First-principles data

1. TlOH (space group R3m): HSE06 with spin-orbit coupling spin splitting at the valence edge in HSE06 28 meV, valley splitting of the valence edge in HSE06 28 meV